Calculated properties

Task: estimate the MACE-MPA-0 (machine-learned potential) result for KNaTl2Cl8 (I-4) (-2% uniaxial strain along [100]).
Answer: strain energy Es 0.520 meV/atom and uniaxial stress (+ tensile, − compressive) -0.261 GPa

Q: What does r²SCAN+rVV10 give for Nb2CSe2 (R-3m)?
A: The near-Fermi-level density of states (DOS, window half-width ≈ 0.2 eV) is 0.210 states/eV per atom.

Task: estimate the PBEsol result for disodium disulfide (Cmce) (+1.5% shear strain between [100] and [010]) (remark: doubtful: it relaxed to a cell whose proportions differ from the given one's by over 8%).
Answer: theoretical band gap Eg 1.74 eV

Task: estimate the HSE06+D3 result for XeF2 (I4/mmm).
Answer: theoretical band gap Eg 4.78 eV